Simulation summary

hexagonal Au$_{2}$SnBi [No. 187], bismuth-site silicon (Si$_{Bi}$), 1/8 substitution; BEEF-vdW; average DOS within approximately ±0.4 eV of the Fermi level 0.409 states/eV per atom
rhombohedral Ti$_{12}$Zn$_{11}$CoN$_{4}$ [No. 166]; vdW-DF3-opt2; average DOS within approximately ±0.4 eV of the Fermi level 0.743 states/eV per atom
hexagonal BaPdO$_{3}$ [No. 186]; SevenNet-0 (machine-learned potential); C44 13.64 GPa; Poisson's ratio (Hill) 0.305; longitudinal sound velocity v$_{l}$ (polycrystalline) 3.646 km s⁻¹; v$_{t}$ (polycrystal) 1.931 km s⁻¹; Debye temperature from elastic wave velocities 255.7 K
monoclinic ferrous pyrophosphate [No. 12]; r²SCAN; unit cell dimension a 6.513 Å; b 8.039 Å; lattice parameter c 4.682 Å; ρ 3.946 g/cm3; nearest-neighbor distance averaged over all atoms 1.619 Å; angle β between the conventional lattice vectors a and c 101.3 °
WZ aluminum arsenide, arsenic-site germanium (Ge$_{As}$), 1/24 substitution; LDA; calculated largest eigenvalue gap in the neighborhood of the Fermi level 1.501 eV; calculated E$_{gap}$ (HOMO-LUMO) 0.000 eV [experiment: undoped AlAs (F-43m): band gap = 2.16 eV (approximate)]
trigonal LaAgSe$_{2}$O$_{8}$ [No. 164]; SevenNet-0 (machine-learned potential); E$_{form}$ -1.25 eV atom⁻¹
orthorhombic bismuth oxysulfide [No. 58], (001) surface, slab thickness = 7.6 Å; LDA; VBM depth below vacuum 5.24 eV
tetragonal TaTiV$_{2}$Si$_{2}$ [No. 99]; MS1; average DOS within approximately ±0.4 eV of the Fermi level 0.450 states/eV per atom
tetragonal La$_{8}$GeSe$_{7}$ [No. 139]; HISS; average DOS within approximately ±0.4 eV of the Fermi level 0.418 states/eV per atom
rhombohedral Ti$_{4}$V$_{9}$ [No. 166], neutral vanadium vacancy (Vac$_{V}$) (14-fold site), Ti-rich limit, 52-atom supercell; LDA (remark: doubtful: it includes the strain energy of another functional's geometry); formation energy E$_{f}$ 2.94 eV
tetragonal SrNiGe$_{3}$ [No. 107]; r²SCAN+rVV10; E$_{form}$ -0.49 eV atom⁻¹
monoclinic Zr$_{2}$N$_{2}$O [No. 12], (010) surface, slab thickness = 4.3 Å; r²SCAN+D3(BJ)-ATM; VBM depth below vacuum 4.88 eV
monoclinic Co$_{5}$Ni$_{3}$Si$_{4}$ [No. 6], neutral nickel vacancy (V$_{Ni}$) (site 2 of 3), supercell size: 24 atoms; LDA; average DOS within approximately ±0.4 eV of the Fermi level 0.868 states/eV per atom
monoclinic Ta$_{5}$Ti$_{3}$C$_{8}$ [No. 12]; r²SCAN; average DOS within approximately ±0.4 eV of the Fermi level 0.292 states/eV per atom
cubic NaCrF$_{6}$ [No. 225], (001) surface, slab thickness = 8.1 Å; r²SCAN-L (remark: doubtful: it includes the strain energy of another functional's geometry); surface energy γ 0.06 J m⁻²
TaW2B4 [Immm]; r²SCAN; unit cell dimension a 3.095 Å; b 3.206 Å; lattice parameter c 13.87 Å; ρ 14.28 g/cm3; nearest-neighbor distance averaged over all atoms 2.047 Å; average distance between B and its 2 nearest neighbours 1.825 Å